First-principles data

According to transition-state theory on r2SCAN+rVV10, the reaction O-[C3H9Si]* + Ru(acac)2(CO)2 → O-Ru(acac)(CO)2* + [C3H9Si]acac (Ru(acac)2(CO)2 = bis(acetylacetonato)dicarbonylruthenium) at a full inhibitor layer of (dimethylamino)trimethylsilane (bound by SiMe3(NMe2) + H* → SiC3H9* + C2H7N; 2.8 per nm²) on amorphous SiO₂ with 4.1 OH/nm² (in-plane cell area 1.45 nm², pressure of the gas 10 Pa) (remark: not checked against measurements; from a constrained structure, not a true saddle; one patch of a glass that a learned potential made; the slab has a lower form; with estimated vibrations) has a log10 of the prefactor of the reaction from the adsorbed state in s⁻¹ (250 °C) of 10.7 and a log10 of the rate constant of the reaction from the adsorbed state in s⁻¹ (250 °C) of -25.8.
According to HSE06 on r2SCAN geometries, an O atom (bonded to 2 In and 1 Zn; 3.18 Å from the defect) at interstitial H (charge -1; as H on metal; nearest metals Zn at 1.6 Å, Zn at 2.6 Å, Ga at 2.7 Å, Zn at 3.1 Å and In at 3.1 Å) in low-density a-InGaZnO₄ (ρ = 5.24 g/cm³) (remark: such values missed their lab check; a learned potential made the glass; usually not the lowest form at this charge) has a quadrupole coupling C_Q of ¹⁷O of -5.10 MHz.
At the r2SCAN+rVV10//rev-vdW-DF2 level, CH₃Cl* on Mo(110) (remark: the same calculation in rev-vdW-DF2 missed its lab check on binding energies) shows a harmonic free energy of adsorption at 10 Pa (200 °C) of 0.31 eV, a harmonic free energy of adsorption at 10 Pa (300 °C) of 0.53 eV and a harmonic free energy of adsorption at 10 Pa (400 °C) of 0.75 eV.
According to PBEsol on r2SCAN geometries, vacancy-mediated platinum diffusion in AlTiN₂ [I4₁/amd] (alloy with ordered site occupancy, diffusing atom at a N lattice site, forming a pair with a missing N atom) (remark: not checked against measurements; activation energies built on it missed their lab check) has a migration barrier (within the (001) plane) of 3.64 eV, a upper bound on the migration barrier (in all three dimensions) of 3.78 eV and a top of the highest hop in which the guest moves (above the lowest guest-vacancy pair) of 1.52 eV.
At the scalar-relativistic r2SCAN level, an isolated He⁰–Tc⁰ atom pair (lowest state found, impact parameter b = 0, vs. Ecm) (remark: not checked against measurements) shows a distance of closest approach (at 300 eV) of 0.4423 Å, a distance of closest approach (at 1000 eV) of 0.2653 Å and a distance of closest approach (at 3000 eV) of 0.1491 Å.
At the r2SCAN-D4//ωB97X-D3(BJ) level, gaseous GaMe2(OPh) (name: dimethyl(phenoxo)gallium) (remark: not checked against measurements) shows a vertical ionization energy of 7.86 eV, an adiabatic ionization energy of 7.39 eV, an adiabatic electron affinity of 0.59 eV and an anion vertical detachment energy of 1.58 eV.
At the rev-vdW-DF2//r2SCAN+rVV10 level, AlMe3 adsorbed on bare Ge(100), with buckled dimers (p(2×2)) (coverage 0.78 × 10¹⁴ cm⁻², molecular state) (remark: the same calculation in r2SCAN+rVV10 missed its lab check; at best metastable, as a reacted form is lower in r2SCAN+rVV10) shows an adsorption energy (against half a free Al2Me6 molecule) of -0.14 eV.
According to r2SCAN-D4//ωB97X-D3(BJ), gaseous SiH2(nPr) (name: dihydrido(propyl)silicon) (remark: this method's mean absolute error is over its lab check's limit) has an adiabatic electron affinity of 1.10 eV.